Calculated properties

| formula | space group | method | bulk modulus [GPa] |
|---|---|---|---|
| NiCuRuW | Pmmm | HSE06 | 262 |
| Ag2In3Bi | Fmm2 | SevenNet-l3i5 (machine-learned potential) | 46 |
| Co3Rh2 | R-3m | PBEsol | 239 |
| Ti2IrGe2 | P4/mnc | PBEsol | 176 |
| CaAuGa | C2/m | PET-MAD-S 1.6 (machine-learned potential) | 66 |
| In4PAsBi2 | Amm2 | r²SCAN | 47 |
| Bi2RhMg6 | P-62m | PBEsol | 46 |
| MnAu2Ag6 | C2/m | SevenNet-l3i5 (machine-learned potential) | 102 |
| Sn6Cu4AuCo | P-3m1 | MACE-MPA-0 (machine-learned potential) | 77 |
| Au6PdBa2Si | R-3m | SevenNet-l3i5 (machine-learned potential) | 68 |
| AlFe3Y2 | P6_3/mmc | PBEsol | 110 |
| RhRuZrHf | F-43m | MACE-MPA-0 (machine-learned potential) | 177 |